First-principles data

Calculations on hexagonal TlIrS$_{2}$ (space group P6$_{3}$/mmc, No. 194) with HISS yield a computed electronic band gap of 0.71 eV. With r²SCAN-L, we obtain for Ca2Au4GaGe3 (space group P-4m2) (+1% uniaxial strain along [001], other dimensions held) a computed electronic band gap of 0.00 eV. Calculations on tetragonal HfAl$_{8}$ (space group I4/mmm, No. 139) with HSE06 hybrid DFT yield a computed electronic band gap of 0.00 eV. With DFT-LDA, we obtain for tetragonal ZrTiMoCo (space group P4mm, No. 99) a computed electronic band gap of 0.00 eV.